{"formula": "Ru(0001), with a full layer of H in fcc hollows", "case": "O atom (in C4H10AlO; bonded to C and Al, and to Ru of the surface) of reacted AlMe2(OiPr) (split into C4H10AlO (on Ru) and CH4 (with H from the slab, with no bond to the surface)), coverage 0.99 per nm²", "xc": "RPBE ΔSCF on r2SCAN+rVV10 geometries", "remark": "its lab check passed, but had no case like this; other products may be lower", "Fermi-referenced O 1s XPS binding energy calibrated to a single measured peak [eV]": 530.72}
{"formula": "bixbyite Sc2O3", "case": "Ge_Sc center, on the 8a site with 6 O neighbours at a mean 2.12 Å", "xc": "r2SCAN with HSE06 band edges", "remark": "such peaks were too low in GaN; this method missed its lab check on levels", "peak emission energy Eem for hole capture at charge -1 (if radiative) [eV]": 2.28}
{"formula": "magnesium and titanium co-doped AlN, hexagonal BN-like polymorph with planarity enforced, 16.7% and 16.7% of cation sites respectively", "case": "stress-free, one quasi-random Al32Mg8Ti8N48 cell", "xc": "DFT-PBEsol", "remark": "not checked against measurements", "relative energy with respect to the wurtzite phase [meV per formula unit]": 45.2}
{"formula": "an antiparallel bilayer of WSi2N4 on MoSi2N4 in AbBcBbA CbBaBbC stacking", "case": "sites lettered from the bottom, anions in capitals, strained to a common lattice", "xc": "optB86b-vdW", "remark": "not checked against measurements; sensitive to the choice of valence shells", "energy relative to AbBcBbA BaAcAaB stacking [meV per unit cell]": 38.40, "interlayer distance between facing atomic planes [Å]": 3.111}